With HSE06 on r2SCAN geometries, we obtain for an O atom (bonded to 1 In and 2 Ga; 2.49 Å from the defect) at an O vacancy holding one H (charge -1; as H on metal; the missing O was bonded to 1 In and 2 Ga; nearest metals Ga at 1.4 Å, Ga at 1.6 Å, In at 2.4 Å, Ga at 2.8 Å and Ga at 3.4 Å) in amorphous indium gallium oxide with an atomic In:Ga ratio of 1:5 (remark: such values missed their lab check; a learned potential made the glass; metals trap two of the electrons, and in HSE06 such forms are almost never as stable as charge +1) a nuclear quadrupole coupling constant C_Q of ¹⁷O of -5.30 MHz. Calculations on an O atom (bonded to 1 In and 2 Ga; 3.48 Å from the defect) at interstitial H (charge +1; as a hydroxyl; nearest metals In at 2.5 Å, In at 2.6 Å, In at 2.8 Å, In at 2.9 Å and Ga at 3.1 Å) in amorphous In-Ga-Zn oxide (In:Ga:Zn = 2:3:1) with LAK on r2SCAN geometries (remark: such values missed their lab check; a learned potential made the glass) yield a nuclear quadrupole coupling constant C_Q of ¹⁷O of 5.18 MHz. Calculations on an O atom (bonded to 2 Ga and 1 Zn at 1.82 to 1.93 Å) in amorphous gallium zinc oxide with an atomic Ga:Zn ratio of 1:1 (quenched sample no. 4, free of defects) with r²SCAN (remark: such values missed their lab check; a learned potential made the glass) yield a nuclear quadrupole coupling constant C_Q of ¹⁷O of 5.66 MHz and a quadrupolar asymmetry of 0.57. With HSE06 on r2SCAN geometries, we obtain for an O atom (bonded to 1 In, 1 Ga and 2 Zn; to 2 In, 1 Ga and 1 Zn without the defect; 3.65 Å from the defect) at an O vacancy (charge +2; the missing O was bonded to 2 In and 1 Ga; nearest metals In at 2.0 Å, Ga at 2.1 Å, Ga at 2.5 Å, In at 2.7 Å and Ga at 3.3 Å) in a-InGaZnO4 model prepared by cooling at 3 K/ps (remark: such values missed their lab check; a learned potential made the glass) a nuclear quadrupole coupling constant C_Q of ¹⁷O of 3.34 MHz. With LAK on r2SCAN geometries, we obtain for an O atom (bonded to 2 In and 1 Ga; to 1 In and 2 Ga without the defect; 2.37 Å from the defect) at an O vacancy (charge +2; the missing O was bonded to 2 In and 1 Ga; nearest metals Ga at 2.1 Å, In at 2.2 Å, In at 2.4 Å, Ga at 2.9 Å and Ga at 3.4 Å) in amorphous indium gallium oxide with an atomic In:Ga ratio of 1:2 (remark: such values missed their lab check; a learned potential made the glass) a nuclear quadrupole coupling constant C_Q of ¹⁷O of 5.57 MHz. Calculations on an O atom (neighbours Zn at 1.98 Å (which has 4 O), Ga at 2.01 Å (5 O), In at 2.14 Å (5 O), In at 2.37 Å (4 O); 2.31 Å from the defect) at an O vacancy with one H 4.0 Å away (charge -1; as H on metal; the missing O was bonded to 2 In and 2 Zn; the metals nearest to the vacant site are In at 1.3 Å, In at 1.7 Å, In at 2.8 Å, Zn at 3.8 Å and Ga at 3.8 Å) in a-In–Ga–Zn–O with cation ratio In:Ga:Zn = 3:1:2 with LAK on r2SCAN geometries (remark: such values missed their lab check; a learned potential made the glass; metals trap two of the electrons, and in HSE06 such forms are almost never as stable as charge +1) yield a nuclear quadrupole coupling constant C_Q of ¹⁷O of -2.07 MHz and a quadrupolar asymmetry of 0.53. With HSE06 on r2SCAN geometries, we obtain for an O atom (bonded to 3 In and 1 Zn; 3.06 Å from the defect) at interstitial H (charge -1; as H on metal; nearest metals In at 1.8 Å, In at 1.9 Å, In at 3.0 Å, In at 3.5 Å and Zn at 3.6 Å) in amorphous indium zinc oxide with an atomic In:Zn ratio of 5:1 (remark: such values missed their lab check; a learned potential made the glass; usually not the lowest form at this charge) a nuclear quadrupole coupling constant C_Q of ¹⁷O of 1.94 MHz. With r²SCAN, we obtain for an O atom (neighbours Ga at 1.89 Å (which has 4 O), In at 2.14 Å (5 O), In at 2.15 Å (5 O); 2.33 Å from the defect) at an O vacancy with one H 3.7 Å away (charge -1; as H on metal; the missing O was bonded to 1 In, 1 Ga and 1 Zn; the metals nearest to the vacant site are In at 2.2 Å, In at 2.6 Å, Ga at 3.3 Å, Zn at 3.6 Å and Ga at 3.8 Å) in a-In–Ga–Zn–O with cation ratio In:Ga:Zn = 2:1:1 (remark: such values missed their lab check; a learned potential made the glass; it may ionize in a larger cell; metals trap two of the electrons, and in HSE06 such forms are almost never as stable as charge +1; includes a lasting rearrangement of the glass) a nuclear quadrupole coupling constant C_Q of ¹⁷O of 5.97 MHz and a quadrupolar asymmetry of 0.45.